According to vdW-DF3-opt2, rhombohedral CdCu3O4 in R3m has a calculated VBM–CBM gap of 0.00 eV.
At the GW (G0W0 from r²SCAN) level, Sr2AuP in R3m shows a calculated VBM–CBM gap of 1.09 eV.
At the r²SCAN level, trigonal NbHf5C6 in P-3m1 shows a calculated VBM–CBM gap of 0.00 eV.
According to HISS, tetragonal NiCoGa2 in P4/mmm has a calculated VBM–CBM gap of 0.00 eV.
According to HISS, D022 NbNi3 has a calculated VBM–CBM gap of 0.00 eV.
At the SCAN level, hexagonal TiSiO4 in P63mc shows a calculated VBM–CBM gap of 4.62 eV.
At the ωB97X level, monoclinic SrSnS2 in Pm (remark: doubtful) shows a calculated VBM–CBM gap of 4.33 eV.
At the r²SCAN+rVV10 level, tetragonal Fe2CoGe in P4/mmm (biaxial ε_∥ = +1%, (100) plane) shows a calculated VBM–CBM gap of 0.00 eV.
At the optB88-vdW level, monoclinic SnPtS2Se2 in C2/m (-1.6% axial strain in the [001] direction) shows a calculated VBM–CBM gap of 0.32 eV.
According to DD-RSH-CAM, chalcopyrite ZnSiSb2 (biaxial ε_∥ = +1%, (100) plane) has a calculated VBM–CBM gap of 1.03 eV.
According to HISS, orthorhombic CoNi3Cu2Sn2 in Fmmm has a calculated VBM–CBM gap of 0.00 eV.
At the HSE06 level, rhombohedral KNbO3 in R3m (-1% biaxial strain in the (11-20) plane) shows a calculated VBM–CBM gap of 3.51 eV.
According to PBEsol, rock salt InN in Fm-3m (strained +4.5% in shear between [110] and [001]) has a calculated VBM–CBM gap of 0.00 eV. Experimentally, unstrained InN (P63mc) has a band gap of 0.7 eV (approximate).
At the HSE06 level, tetragonal ordered ScMg0.5Zn0.5 in P4/mmm (lattice parameters set to Sc2AgZn values) shows a calculated VBM–CBM gap of 0.00 eV.
According to r²SCAN, chalcopyrite CuInS2 in I-42d has a calculated VBM–CBM gap of 0.39 eV. In experiments on it, the band gap is 1.5 eV (chalcopyrite).
According to HISS, rhombohedral ordered PbSe0.75Te0.25 in R-3m has a calculated VBM–CBM gap of 0.97 eV.